r²SCAN gives an indium substitutional on tin (In$_{\mathrm{Sn}}$) in triclinic Fr1 Sn1 Te3 [P$\bar{1}$, triclinic] (1 of 6 replaced) a substitution energy E$_{sub}$ of -0.05 eV.
r²SCAN+SOC predicts that Mo substituting for Y in YB4 [P4/mbm] (1 in 8) has a substitution energy E$_{sub}$ of 5.20 eV.
r²SCAN gives a copper substitutional on zinc (Cu$_{\mathrm{Zn}}$) in tetragonal La3 Sr1 Zn2 [P4/mmm, tetragonal] (1 of 8 replaced) (remark: doubtful: the cells may be in different spin or electronic states, so their differences needn't come from the stated change) a substitution energy E$_{sub}$ of 0.23 eV.
PBEsol gives Ga substituting for Zn in Au3Zn [P-6m2] (1 in 9) (remark: doubtful) a substitution energy E$_{sub}$ of -0.12 eV.
PET-OMat-S (machine-learned potential) predicts that Mn substituting for Hf in HfCuSn [P4/nmm] (1 in 8) has a substitution energy E$_{sub}$ of 1.35 eV.
r²SCAN+D4 predicts that an arsenic substitutional on tellurium (As$_{\mathrm{Te}}$) in tetragonal Cu1 Ga1 Te4 Zn2 [I$\bar{4}$2m, tetragonal] (1 of 20 replaced) (remark: doubtful) has a substitution energy E$_{sub}$ of 0.79 eV.
r²SCAN+D3(BJ) predicts that S substituting for N (site 1 of 2) in IrN2 [P21/c] (1 in 32) has a substitution energy E$_{sub}$ of 0.53 eV.
HSE06 gives a tellurium substitutional on tin (Te$_{\mathrm{Sn}}$) in antiperovskite Sr$_3$SnO (1 of 8 replaced) (remark: doubtful: differences from other cells or methods may come from unequal k-meshes, smearings or other settings) a substitution energy E$_{sub}$ of 0.02 eV.
r²SCAN gives Sc substituting for In in La6In2CO [Fm-3m] (1 in 8) (remark: doubtful) a substitution energy E$_{sub}$ of 2.76 eV.
PET-MAD-S 1.6 (machine-learned potential) gives Cd substituting for Ga in SrCuGa2Al [I-4m2] (1 in 10) a substitution energy E$_{sub}$ of 0.65 eV.
r²SCAN+rVV10 predicts that a lead substitutional on molybdenum (Pb$_{\mathrm{Mo}}$) in cubic Fe4 Mo1 Pt1 [F$\bar{4}$3m, cubic] (1 of 4 replaced) (remark: doubtful) has a substitution energy E$_{sub}$ of 1.19 eV.
r²SCAN predicts that a platinum substitutional on gallium (Pt$_{\mathrm{Ga}}$) in tetragonal Ga2 Se2 Te1 [I4$_1$md, tetragonal] (1 of 16 replaced) has a substitution energy E$_{sub}$ of 2.33 eV.
BEEF-vdW predicts that a copper substitutional on iron (Cu$_{\mathrm{Fe}}$) in tetragonal iron indium selenide [I$\bar{4}$, tetragonal] (1 of 5 replaced) (remark: doubtful: it includes the strain energy of another functional's geometry) has a substitution energy E$_{sub}$ of -0.26 eV.
BEEF-vdW predicts that Cd substituting for Al in MoCuAl4 [I4/mmm] (1 in 16) (remark: doubtful: it includes the strain energy of another functional's geometry) has a substitution energy E$_{sub}$ of 0.89 eV.
r²SCAN gives S substituting for Se (site 1 of 2) in ScSe [P63/mmc] (1 in 16) a substitution energy E$_{sub}$ of -0.80 eV.
HSE06 gives a selenium substitutional on boron (Se$_{\mathrm{B}}$) in hexagonal B1 Pt3 [P6$_3$22, hexagonal] (1 of 6 replaced) (remark: doubtful: it includes the strain energy of another functional's geometry) a substitution energy E$_{sub}$ of 2.35 eV.